Computed values

reaction H2* + Br* → HBr* + H* on Si-terminated hexagonal MoSi2(10-11) by harmonic transition-state theory on rev-vdW-DF2 (remark: this method missed its lab check on barriers; the surface itself rearranges; DFT didn't follow the whole path) -> log₁₀(k1/s⁻¹), forward step, per site with θ = 1 for each adsorbed reactant, T = 200 °C -2.2, log₁₀(k1/s⁻¹), forward step, per site with θ = 1 for each adsorbed reactant, T = 300 °C -0.1, log₁₀(k1/s⁻¹), forward step, per site with θ = 1 for each adsorbed reactant, T = 400 °C 1.3
β-Si3N4(10-10) surface with 4.5 NH2/nm² and 4.5 NH/nm², recoil ejection of H from the surface, momentum imparted along the outward normal to the topmost atom, H, held to the surface by 1 H-N bond, 1.32 nm² surface cell at 0 K by RPBE on r2SCAN geometries (remark: not checked against measurements) -> rigid dissociation energy for loss of neutral H (no atoms relaxed) 4.66 eV
gas-phase dissociative electron attachment e⁻ + Al(vinyl)Cl → AlCl⁻ + C2H3 by CCSD(T)//ωB97X-D3(BJ) (remark: not checked against measurements) -> thermodynamic threshold energy at 0 K 1.62 eV
gas-phase reaction AlHMe2 + HF → AlHMeF + CH4 by ωB97M(2)//PBE0-D3(BJ) -> 298 K reaction enthalpy -193.1 kJ mol⁻¹
ligand-exchange equilibrium [Si(OH)4] + C7H6O3 ⇌ [Si(C7H5O3)(OH)3] + H2O in water, ligand, in any protonation state: salicylate by PBE0-D3(BJ)/SMD//B3LYP-D4 with 12 explicit outer waters (remark: not checked against measurements, and ωB97M-V/SMD's mean absolute error on binding constants is 1.8 log units) -> log_10 K (25 °C) -4.1
wurtzite AlN with Gd on 33.3% of the cation sites, (0001) film at +3% biaxial strain, one quasi-random Al32Gd16N48 cell by r2SCAN+rVV10 (remark: this method missed its lab check) -> ion-clamped dielectric constant perpendicular to c 5.46, high-frequency relative permittivity ε∞ along c 5.50
Ga/F co-doped SrTiO3 perovskite (1 Ga replacing Ti and 1 F replacing O per 8 f.u.), most stable configuration found, stress-free, Pm symmetry, pseudocubic setting (a ≤ b ≤ c) by DFT (PBEsol) (remark: the same calculation in PBEsol on the r2SCAN+rVV10 structure missed its lab check; its symmetry isn't settled) -> ε∞ along a 5.82, ε∞ (E ∥ b) 5.86, ε∞ (E ∥ c) 5.51
the reaction Ru(C2H5)Cp(CO)2* → Ru(C2H4)Cp(CO)2* + H* on Ru(0001) precovered with 3.8 NH per nm², 1.59 nm² cell by r2SCAN+rVV10//rev-vdW-DF2 (remark: the same calculation in rev-vdW-DF2 missed its lab check on clean surfaces' barriers) -> ETS − EIS, with the adsorbed reactant as initial state 0.93 eV, ETS relative to the gas-phase reactant -1.83 eV, coverage-induced shift of the transition-state energy from its clean-surface value, both relative to the gas phase 0.77 eV
gas-phase reaction e + Rh(NH2) → NH2⁺ + Rh + 2e by B2GP-PLYP-D3(BJ)//ωB97X-D3(BJ) (remark: not checked against measurements; a ground state's spin is unsure; an atom's spin-orbit lowering may be too small) -> thermodynamic threshold energy at 0 K 13.57 eV
cubic Ge in Fd-3m, No. 227, coherent (111) twin boundary, repeat distance 36 Å by HSE06 on r2SCAN geometries (remark: not checked against measurements) -> computed BGN 0.055 eV, ΔEv relative to the perfect crystal 0.013 eV, E_CBM − E_CBM(perfect crystal) -0.042 eV, computed Eg without the fault 0.753 eV
gas-phase abstraction CuI + H → Cu + HI by r2SCAN-D4//ωB97X-D3(BJ) (remark: the same calculation in ωB97M-V missed its lab check on transition metals' reaction enthalpies) -> ΔHr(T = 298 K) -20.9 kJ mol⁻¹
an isolated pair of neutral Ar and As atoms, lowest electronic state found, head-on collision, by centre-of-mass energy by scalar-relativistic LDA (remark: not checked against measurements) -> internuclear separation at closest approach for E = 1000 eV 0.522 Å, internuclear separation at closest approach for E = 3000 eV 0.3487 Å
OH-terminated amorphous SiO2 (4.1 OH nm⁻²), benzaldehyde adsorbed, slab cell with a surface area of 1.45 nm² by transition-state theory on optB88-vdW//r2SCAN+rVV10 (remark: not checked against measurements; one patch of a glass that a learned potential made; the slab has a lower form) -> Arrhenius activation energy of molecular desorption at 250 °C 1.41 eV, log10 of the first-order rate constant for molecular desorption in s⁻¹ at 150 °C 1.6, log10 of the first-order rate constant for molecular desorption in s⁻¹ at 250 °C 4.9, log10 of the first-order rate constant for molecular desorption in s⁻¹ at 350 °C 7.1, log10 of the first-order rate constant for molecular desorption in s⁻¹ at 450 °C 8.6
gas-phase dissociative ionization e⁻ + SnMeCl2 → SnMeCl + Cl⁺ + 2 e⁻ by r2SCAN-D4//ωB97X-D3(BJ) (remark: not checked against measurements) -> thermodynamic threshold energy at 0 K 15.73 eV
F⁺ fragment ion production via e⁻ + IF3 → IF2 + F⁺ + 2e⁻ in the gas phase by B2GP-PLYP-D3(BJ)//ωB97X-D3(BJ) (remark: not checked against measurements) -> thermodynamic threshold energy at 0 K 20.26 eV
interstitial H in amorphous In-Ga oxide (In:Ga = 1:2), mean over 7 sites with 2 In + 1 Ga around the hydroxyl's O by HSE06 hybrid DFT (remark: a learned potential made the glass; not checked against measurements) -> lowest barrier for a single proton hop to another O in the +1 charge state 0.77 eV
the gas-phase dissociation MoF4(OH) → MoF4 + OH by ωB97M-V//ωB97X-D3(BJ) (remark: not checked against measurements) -> BDE(0 K) 3.27 eV
HfO2 in the tetragonal P42/nmc structure with Er replacing 6.25% of the cations, charge-balanced by vacancies on 1.56% of the O sites, film constrained in plane to the (111) net of the polar phase, biaxially strained by -2%, own lowest-energy orientation, alloy modeled by one Hf30Er2O63 SQS by r2SCAN+rVV10 (remark: not checked against measurements; the tetragonal cell is distorted, and is tetragonal only on average) -> shortest lattice parameter of the pseudocubic cell 5.066 Å, intermediate axis length of the pseudocubic unit cell 5.082 Å, longest pseudocubic lattice constant 5.202 Å
monoclinic HfO2 in P21/c, Ir on Hf's site, net spin 3 μB at charge +2 and 2 μB at charge +1, in a metastable form at charge +1 by r2SCAN meta-GGA (remark: the spin is unsure; such values missed their lab check) -> emission FWHM at 0 K for electron capture in charge state +2 0.46 eV
Cd diffusion along the Σ5(210)[001] STGB in fcc Cu by DFT (PBEsol) (remark: the same calculation in r2SCAN missed its lab check) -> energy barrier for migration along [001] of the pair formed by Cd on a Cu site and a Cu vacancy 1.38 eV, energy barrier for migration along [1-20] of the pair formed by Cd on a Cu site and a Cu vacancy 1.38 eV
Ir(111), with a quarter layer of O in fcc hollows (2×2), Cl atom (in CH3Cl2Si; bonded to Si, and to Ir of the surface) of reacted SiMeCl3 (split into CH3Cl2Si (on Ir and O) and Cl (on Ir)), coverage 0.98 per nm² by r2SCAN on r2SCAN+rVV10 geometries (remark: other products may be lower) -> Bader charge on Cl in the ground state -0.63 e, final-state Bader charge of Cl, including the core-hole charge -0.06 e, ΔN_Bader of the adsorbate (core-hole state minus ground state, overestimates charge transfer) 0.47
δ-AuSn by r2SCAN meta-GGA (remark: not checked against measurements) -> (ħω_p,a)² 58.7 eV², squared Drude plasma frequency (ħω_p)² along c 49.0 eV²
gas-phase reaction BH2(NiPr2) → BH + HNiPr2 by ωB97M-V//PBE0-D3(BJ) (remark: not checked against measurements) -> 298 K reaction enthalpy 500.7 kJ mol⁻¹, G(products) − G(reactants) at 298 K and 1 bar 453 kJ mol⁻¹, G(products) − G(reactants) at 500 K and 1 bar 420 kJ mol⁻¹, G(products) − G(reactants) at 700 K and 1 bar 387 kJ mol⁻¹
organosilicate glass (SiCOH) with CH2 as a quarter of its bridges (modelled as Si32C16O48H32), reaction Si-O + H2 → Si-H + H-O of one molecule with one Si-O bond, at one 1.62 Å bond picked for a low product, with the attacked Si bonded to 4 O, and the leaving O to 2 Si at an angle of 162° to the bond, in the product by r2SCAN+rVV10 (remark: the glass is a bond-switching model) -> net atomic charge on the attacked Si (Bader) 3.13 e, Bader charge of the leaving oxygen -1.49 e, net atomic charge of the molecule's attacking H from Bader analysis -0.65 e, QTAIM charge of the transferred H atom 0.67 e
Si(110) with a full layer of H, one on each top Si atom, etch step (*Si)(*SiH)SiF2 + F(g) → (*SiH)SiF3 + *Si• (F• breaking the Si-Si back bond; once the site has reacted with 1 HF), A = 1.25 nm² per surface cell by rev-vdW-DF2//r2SCAN+rVV10 (remark: not checked against measurements) -> reaction energy from the separated reactants to the product -4.70 eV
a-InGaZnO4 obtained at a quenching rate of 3 K ps⁻¹, O atom (bonded to 1 In, 1 Ga and 2 Zn; to 1 Ga and 2 Zn without the defect; 3.00 Å from the defect) at an O vacancy (charge 0; the missing O was bonded to 2 Ga and 2 Zn; nearest metals Ga at 1.5 Å, Zn at 1.8 Å, Zn at 1.9 Å, Ga at 2.4 Å and Zn at 3.5 Å) by r2SCAN meta-GGA (remark: not checked against measurements; a learned potential made the glass; with the core hole its sign may differ) -> initial-state O 1s binding energy relative to the average for oxygen in the defect-free film -0.22 eV, initial-state oxygen 1s core-electron binding energy minus that of the same atom without the defect 0.13 eV
CH3 adsorbed on Al/Ni-terminated NiAl(110) precovered with 5.3 CH3 per nm², lateral cell area: 0.94 nm² by r2SCAN+rVV10//rev-vdW-DF2 (remark: the same calculation in rev-vdW-DF2 missed its lab check on clean surfaces) -> E_ads (negative if bound) -1.75 eV, change in adsorption energy relative to the clean surface (positive = weaker binding) -0.06 eV
4H-SiC(0001) surface with one OH group bonded to each topmost Si, reaction Ru(tmm)(CO)3 → Ru(tmm)(CO)2* + CO (Ru(tmm)(CO)3 = tricarbonyl(trimethylenemethane)ruthenium), lateral cell area 0.98 nm², under 10 Pa of gas by transition-state theory on r2SCAN+rVV10 (remark: this method missed its lab check on sticking probabilities; a higher saddle may lie on the way; on the hexagonally stacked one of this polytype's two terraces) -> kB T² d ln k/dT for the reaction from the adsorbed state at 250 °C 1.85 eV, lg(A/s⁻¹) for the forward reaction of the adsorbed reactant, T = 250 °C 13.2, log10 of the rate constant from the adsorbed state in s⁻¹ at 250 °C -4.6, log10 γ (γ = reaction probability per collision) at 250 °C -17.8
ZB AsGa, v_As–B_Ga complex, charge state +1 by r2SCAN meta-GGA (remark: the vacancy's electrons may be shared out unevenly) -> mean Bader charge on 3 As atoms at 2.7 Å from the defect centre -0.52 e, mean Bader charge on 2 Ga atoms at 3.0 Å from the defect centre 0.45 e, net atomic charge from Bader analysis for one Ga atom 3.7 Å from the center of the defect 0.61 e, mean Bader charge on 4 Ga atoms at 4.0 Å from the defect centre 0.67 e, mean Bader charge on 2 As atoms at 4.0 Å from the defect centre -0.63 e, mean Bader charge on 2 As atoms at 4.2 Å from the defect centre -0.66 e
beta-Ga2O3, Ar_i defect by r2SCAN meta-GGA (remark: the guest may have taken a host atom's site) -> argon Bader net charge at a total defect charge of +2 -0.01 e
a Si dangling bond (backed by three Si) near the interface of SiO2 on Si(001) under 1.5% biaxial tension, 0.9 Å into the Si from interface 2 by HSE06 hybrid DFT (remark: one site in one model) -> net magnetic moment (spin only) in charge state -1 0.00 μ_B, shortest interatomic distance from the Si atom to a bonded neighbor, Si, charge state -1 2.399 Å, IAO charge of the Si atom, charge state -1 -0.29 e
isolated neutral Si–Ru atom pair, lowest electronic state found, head-on collision, vs. center-of-mass energy by scalar-relativistic ωB97M-V (remark: not checked against measurements) -> internuclear separation at closest approach for E = 1000 eV 0.525 Å, internuclear separation at closest approach for E = 3000 eV 0.3549 Å